| crystal | symmetry | case | method | result |
|---|---|---|---|---|
| CuAu-type IrNb | - | - | LDA | electronic density of states near the Fermi level (within about 0.2 eV) 0.805 states/eV per atom; Fermi-surface average of v<sub>F</sub> 6.267 10⁵ m/s |
| SnAuNi<sub>2</sub> | Fm-3m | - | SCAN | electronic density of states near the Fermi level (within about 0.2 eV) 0.494 states/eV per atom; Fermi-surface average of v<sub>F</sub> 7.163 10⁵ m/s |
| Ta2VSi6 | C222 | - | r2SCAN+rVV10 | electronic density of states near the Fermi level (within about 0.2 eV) 0.364 states/eV per atom |
| Mo<sub>7</sub>Ti | C2/m | -1% [001] uniaxial strain | rev-vdW-DF2 | electronic density of states near the Fermi level (within about 0.2 eV) 0.520 states/eV per atom |